Computed values

## gaseous [CuCl]2, name: copper monochloride dimer
ωB97X-D3(BJ) results
charge on each copper atom by Hirshfeld partitioning: 0.33 e
charge on each chlorine atom by Hirshfeld partitioning: -0.33 e